crystal, space group, case, method, remark, result
hafnon (hafnium silicate), -, "(N_{O} + P_{Si}) complex, charge -2, atom: N with 1 P at 1.56 Å and 2 Hf at 2.11 to 2.14 Å, part of the defect", PBEsol ΔSCF on r²SCAN geometries, such values missed their lab check, ΔEB(N 1s) relative to N_O (q = -1) 0.23 eV
amorphous-phase Al3O3N, -, "reaction Al-N + NH3 → Al-NH2 + H-N of one molecule with one Al-N bond, at one 2.04 Å bond picked as typical, with the attacked Al bonded to 4 O and 1 N, and the leaving N to 4 Al at angles of 108°, 117° and 124° to the bond, in the product", r²SCAN+rVV10, a learned potential made the glass; other bonds change too; the molecule splits at another bond first, attacked-Al Bader charge 2.48 e; Bader charge of the leaving nitrogen -1.94 e; Bader effective charge of the N atom originating from the molecule -1.68 e; transferred-H Bader charge 0.34 e
reduced-density amorphous InGaZnO4 (ρ = 4.75 g cm⁻³), -, "O atom (neighbours Ga at 1.84 Å (which has 4 O), In at 2.09 Å (4 O), In at 2.14 Å (5 O); 2.75 Å from the defect) at an O vacancy (charge +2; the missing O was bonded to 2 In and 1 Ga; nearest metals In at 2.1 Å, In at 2.3 Å, Ga at 2.7 Å, Ga at 3.3 Å and Ga at 3.9 Å), 1 eV broadening, energy scale calibrated to ZnO's measured peak", r²SCAN with a full core hole, not checked against measurements; a learned potential made the glass, "O K-edge absorption cross section at the 1st of 3 peaks 0.84 Mb; X-ray absorption cross-section σ at the 2nd of 3 O K-edge peaks 0.85 Mb; O K-edge XAS peak height (absolute cross section, 3rd of 3 peaks) 0.44 Mb"
clean Cu(100) surface, -, "surface Cu atom (bonded to 8 Cu, and to Si of the adsorbate; level with the adsorbate-free surface's top heavy atom) beside reacted SiHCl3 (split into Cl2HSi (on Cu) and Cl (on Cu)), coverage 0.99 per nm²", r²SCAN on r²SCAN+rVV10 geometries, other products may be lower, "ground-state Bader charge of Cu -0.04 e; final-state Bader charge of Cu, including the core-hole charge 0.45 e"
scission of surface-bound Co(PF3)3 into surface-bound Co(PF3)2 and PF3 on the Co/Si termination of CoSi2(110), -, -, r²SCAN+rVV10//rev-vdW-DF2, this method puts whole depositions too far uphill, ΔE of reaction with adsorbates at infinite separation -0.16 eV
a Ga vacancy near the interface of pseudomorphic Al0.25Ga0.75N on GaN(0001), -, "1.6 Å into the GaN from interface 2, the N face, (000-1), of GaN against Al0.25Ga0.75N, at a site bonded to 4 N", HSE06, one site in one model; a metastable level; the defect moves or rebonds away from this site; a broken-symmetry spin state; this method missed its lab check, "thermodynamic charge transition level ε(+2/+1) referenced to the GaN valence band maximum 0.89 eV; thermodynamic transition level (+2/+1), energy below the conduction band edge of GaN 2.32 eV; thermodynamic charge transition level ε(+2/+1) referenced to the Al0.25Ga0.75N valence band maximum 1.09 eV; thermodynamic transition level (+2/+1), energy below the conduction band edge of Al0.25Ga0.75N 2.63 eV"
InF3 surface with (01-12) orientation, -, "ligand transfer F* + BBr3 → Br* + BFBr2, which hands Br to a top In atom (originally bonded to 6 F), 1.17 nm² cell", rev-vdW-DF2//r²SCAN+rVV10, not checked against measurements, "energy of the most strongly bound state found relative to the separated reactants -2.46 eV; ΔE_reaction, most strongly bound state found to noninteracting products 1.29 eV"
Mo Σ7 (321)[-111] symmetric tilt GB (bcc) containing As, -, "most stable site, one solute atom per 0.93 nm²", r²SCAN, -, nearest Mo neighbour distance from the As solute 2.51 angstrom; Bader charge of the As solute -0.92 e; As solute Voronoi volume 15.3 Å^3
bixbyite indium(III) oxide, -, "(Si_{In} + Si_{In}) complex, charge +2, C1 symmetry, local vibrational mode: the 7th highest of 8 found about its light atoms", r²SCAN, "its lab check passed, but had no case like this; further local modes may be missing", "Δω_harm (²⁸Si → ³⁰Si, both defect Si atoms) -4.6 cm⁻¹"
F-43m CdTe containing 9.0×10²⁰ cm⁻³ of Li_Cd defects (6.25% of Cd sites), -, "periodic array of neutral dopants, at the undoped r2SCAN+rVV10 lattice, no spin-orbit coupling", TASK on r²SCAN geometries, the same calculation in HSE06 missed its lab check, optical bandgap increase with EF lowered rigidly in the undoped host bands to give the same hole count 0.362 eV; rigid-band m*_opt of the dopant-free host at matched hole concentration 0.640 mₑ; unscreened plasmon energy of the undoped host at matched hole density in the rigid-band approximation (RBA) 1.39 eV
(101)-oriented alpha-cristobalite SiO2 with 4.9 Q3 Si-OH surface sites per nm², -, "gain peak (mostly the C-H stretch of CH bonded to two O) in the infrared difference spectrum (after less before, reacting groups only, field normal to the surface, 20 cm-1 line width) of the step O-Ru(C5H5)* + HCOOH → O-Ru(O2CH)* + CpH (earlier: RuCp2 binds at O-H and loses Cp as CpH), 1.6 nm² cell", r²SCAN+rVV10, such values missed their lab check in r2SCAN+rVV10; the product may have lower forms, ν̃_harm 3082 cm⁻¹
calcium fluoride (CaF2), Fm-3m, "(La_{Ca} + V_{F}) complex, in its lowest form at each charge", DD-r²SCAN, not checked against measurements, "relaxation volume for q = +1, EF at the VBM 10.5 Å^3; relaxation volume in charge state +1 with the Fermi level at the conduction band minimum 21.9 Å^3"
"V_In near the In0.5Ga0.5As/InP(001) interface, with the In0.5Ga0.5As pseudomorphic", -, "3.7 Å into the InP from interface 1, at a site bonded to 4 P", HISS, one site in one model; one charge is only metastable; the defect moves or rebonds away from this site; not converged with the cell's size; the same calculation in HSE06 missed its lab check, thermodynamic charge transition level ε(0/-1) referenced to the In0.5Ga0.5As valence band maximum 0.93 eV
an N dangling bond (backed by two Ga and one Al) with added F near the interface of SiO2 on the polar faces of Al0.25Ga0.75N, -, "1.1 Å into the Al0.25Ga0.75N from interface 2, the N face, (000-1), of Al0.25Ga0.75N against SiO2", HSE06, "one site in one model; the site was built around H, so may be tight; a lower structure may be missing; the passivant doesn't stay bonded at the defect; the defect moves or rebonds away from this site; not checked against measurements", "Eb (positive = bound) vs. F_i at 4.8 Å depth in Al0.25Ga0.75N, EF = E_CBM of Al0.25Ga0.75N 0.43 eV"
silicon (Si), Fd-3m, "Ni dopant on the Si lattice site at the Shockley partial with 90° between its line and Burgers vector, Burgers vector 1/6⟨112⟩, line along ⟨110⟩, glide plane (111), core structure: glide set, with the single-period reconstruction, one defect per 15.4 Å of line", HSE06 on r²SCAN geometries, "the same calculation in r2SCAN missed its lab check; the clean core has a lower form, which was corrected for", "defect–dislocation interaction energy, attraction counted as positive, Fermi energy 0.1 eV above the valence band edge 1.78 eV; defect–dislocation interaction energy, attraction counted as positive, Fermi energy 0.98 eV above the valence band edge 1.66 eV"
"InMe3 adsorbed on GaAs(110), with one OH on each top Ga and one H on each top As", -, "coverage 0.74 per nm², intact", r²SCAN+rVV10, "the surface is metastable, as it has a lower form; at best metastable, as a reacted form is lower in r2SCAN+rVV10", deformation energy of the substrate 0.16 eV; adsorbate distortion energy 0.13 eV; ΔE_int of the deformed adsorbate and slab -1.41 eV; change in nonlocal dispersion energy on adsorption -0.33 eV
a-InGaZnO (In:Ga:Zn = 1:3:2), -, "O atom (bonded to 1 In, 2 Ga and 1 Zn; 2.17 Å from the defect) at an O vacancy holding two H (charge +2; as one H on metal and a hydroxyl; the missing O was bonded to 2 Ga and 2 Zn; nearest metals Zn at 1.5 Å, Ga at 1.9 Å, Zn at 2.2 Å, Ga at 2.3 Å and Ga at 3.3 Å)", HSE06 on r²SCAN geometries, such values missed their lab check; a learned potential made the glass, ¹⁷O quadrupole coupling C_Q (eQV_zz/h) 4.89 MHz
the reaction MoO2Br2* + Si* → MoO2Br* + SiBr* on Si-terminated Mo5Si3(110), -, -, harmonic transition-state theory on RPBE//rev-vdW-DF2, -, "log10(kf/s⁻¹) at 200 °C, per site at unit coverages 3.3; log10(kf/s⁻¹) at 300 °C, per site at unit coverages 5.0; log10(kf/s⁻¹) at 400 °C, per site at unit coverages 6.2; log10(k_rev/s⁻¹) at 300 °C, per site at unit coverages -2.0"
p(2×2)-O on Ru(0001) at a quarter monolayer in hcp hollows, -, "gain peak (mostly the antisymmetric deformation of CH3 bonded to C) in the infrared difference spectrum (after less before, reacting groups only, field normal to the surface, 20 cm-1 line width) of the step Pt(MeCp)Me3 → Pt(MeCp)Me2* + Me*, 1.0 nm² cell", r²SCAN+rVV10, such values missed their lab check in r2SCAN+rVV10; the product may have lower forms, ν̃_harm 1475 cm⁻¹
the gas-phase ligand exchange Ni(CH2CHCH2)Cp + BCl3 → NiCpCl + BCl2CH2CHCH2, -, -, PW6B95-D3(BJ)//ωB97X-D3(BJ), not checked against measurements, reaction enthalpy ΔHr (298 K) -13.8 kJ mol⁻¹
wet-etch scission of the Si-Si bond SiH(OH)-SiH2 within the amorphous-silicon model ring SiH(OH)(SiH2)5 by HF2⁻, -, "3 further explicit waters, etchant at 1 mol/L, associative path", ωB97M-V/SMD//B3LYP-D4, this method missed its lab check, Δ‡G at 25 °C (greatest increase from the reactants or any preceding local minimum) 51.6 kJ mol⁻¹; log10 of the pseudo-first-order Eyring rate constant per bond in s⁻¹ at 25 °C and 1 mol/L etchant 3.8; Eyring log(k2/M⁻¹ s⁻¹) per bond at 25 °C and infinite dilution 3.8
CH2CHCH2(a) → CH2CCH2(a) + H(a) on the Pt(111) facet, -, -, harmonic transition-state theory on r²SCAN+rVV10//rev-vdW-DF2, the same calculation in rev-vdW-DF2 missed its lab check on barriers, "log10 of the forward rate constant in s⁻¹ at 200 °C 7.3; log10 of the forward rate constant in s⁻¹ at 300 °C 8.3; log10 of the forward rate constant in s⁻¹ at 400 °C 9.1; log10(k_rev/s⁻¹) at 300 °C, per site at unit coverages 7.2"
zinc blende cadmium sulphide, F-43m, Au_{Cd}, DD-RSH-CAM, this method missed its lab check on levels, ZPL position for electron capture by a center of charge 0 1.46 eV; reorganization energy for electron capture by the q = 0 defect 0.43 eV; mean phonon energy ħω for electron capture at q = 0 27 meV; classical electron capture barrier ΔEb (initial charge 0) 0.62 eV; PL band maximum ħω_max for radiative capture of a CBM electron in charge state 0 1.03 eV; luminescence band width at 300 K for capture of an electron by the defect with charge 0 0.37 eV
O vacancy with 2 N in place of 2 O beside it near the interface of amorphous Al2O3 on amorphous In3GaZn2O8, -, 0.4 Å into the amorphous In3GaZn2O8 from interface 1, HSE06, one site in one model; involves a charge at which two N have bonded as N2 or its anion; includes a wider rearrangement of the stack; an unsure charge correction; this method missed its lab check, thermodynamic transition level ε(+6/+5) relative to the valence band maximum of amorphous In3GaZn2O8 1.24 eV
wurtzite beryllium oxide, -, "interstitial Ar diffusion, path: the lowest for long-range travel, charge 0", r²SCAN, a rival form or path lies close; not checked against measurements, "lowest principal value of the elastic dipole difference, saddle point minus orientation-averaged ground state (positive = expansive) -23.2 eV; ΔP2 (ΔP1 ≤ ΔP2 ≤ ΔP3), principal values of the saddle-point elastic dipole minus the orientation-averaged ground-state dipole, positive = expansive 1.0 eV; ΔP_max, largest principal elastic dipole of the transition state after subtracting the orientation-averaged ground-state dipole (positive for dilatation of the crystal) 19.3 eV"
near-interfacial oxygen vacancy in the GeO2/Ge(001) system, -, "4.8 Å into the amorphous GeO2 from interface 1, at a site bonded to 2 Ge", HSE06, one site in one model; one charge is only metastable; not converged with the cell's size; this method missed its lab check, "(+2/+1) charge transition level above the Ge VBM -1.34 eV; trap depth below the Ge conduction band, +2/+1 transition 2.01 eV; thermodynamic transition level ε(+2/+1) relative to the valence band maximum of amorphous GeO2 2.07 eV; E_CBM(a-GeO2) − ε(+2/+1) 3.12 eV"
hafnium disilicide (HfSi2), Cmcm, "freestanding nanowire (growth direction [001], diameter 1.54 nm), 42 atoms per repeat, as Hf14Si28, 300 K, current along the wire", PBEsol + non-self-consistent spin-orbit coupling on rescaled r²SCAN geometries, not checked against measurements; partly reconstructed from the ideal cut, G_ball (ΔEF = -0.2 eV) 8.84 G₀; G_ball (ΔEF = -0.1 eV) 6.57 G₀; G_ball (ΔEF = +0.1 eV) 5.59 G₀; G_ball (ΔEF = +0.2 eV) 6.51 G₀
bare β-Ga2O3(010), -, "ordered monolayer of the alcohol C8H18O (R-OH → RO* + H*, R = octyl, H* on a surface anion), 1.46 molecules per nm², 1 per cell", optB88-vdW on rev-vdW-DF2 geometries, "not checked against measurements; the uncoated surface has a lower, rebuilt form; includes a rearrangement of the surface", monolayer formation energy per molecule from the uncoated substrate and the vapor (negative values favorable) -3.44 eV
bare alpha-Al2O3 (0001), -, "surface Al atom (bonded to 5 O; 1.5 Å below the adsorbate-free surface's top heavy atom; one of 2 alike) beside reacted WCl6 (split into Cl5OW (with O from the slab, on Al) and Cl (on Al)), coverage 0.73 per nm²", HSE06 ΔSCF on r²SCAN+rVV10 geometries, "its lab check passed, but had no case like this; its calibration, in a metal, may not carry over; other products may be lower", "Al 2p3/2 core-level binding energy (CLBE, from the surface's pre-adsorption vacuum level, aligned to one measured peak) 78.59 eV"
"Int2 (TaO(OH)2-OTaO(OH)2 + H3PO4, Ta–O cleavage, Ta2O5 cluster model, aq.)", -, "no further explicit waters, etchant at 1 mol/L, a path on which the metal first binds the new group; at this point: with the bond whole and a new group other than water on the metal", B3LYP-D4/C-PCM, -, r(Ta–O_leaving) 1.905 angstrom
Sb_S defect in a free-standing 1T-ZrS2 monolayer, -, -, r²SCAN+rVV10, "a lower bound, as the guest's own compounds aren't counted; not checked against measurements", "formation energy of the neutral defect (Zr-rich, Sb from solid Sb) 0.78 eV; formation energy of the neutral defect (S-rich, Sb from solid Sb) 3.38 eV"
MoF6* dissociation into MoF5* and F* on Si-terminated Mo3Si(110) with 7.4 preadsorbed Cl atoms per nm², -, 1.35 nm² cell, harmonic transition-state theory on optB88-vdW//rev-vdW-DF2, "the same calculation in rev-vdW-DF2 missed its lab check on clean surfaces' barriers; the layer rearranges into a higher form than its reference, and a lower one may exist; may be too fast, as any rise to the separated fragments isn't counted", log10 of the forward rate constant in s⁻¹ at 200 °C 10.6; log10 of the forward rate constant in s⁻¹ at 300 °C 11.0; log10 of the forward rate constant in s⁻¹ at 400 °C 11.2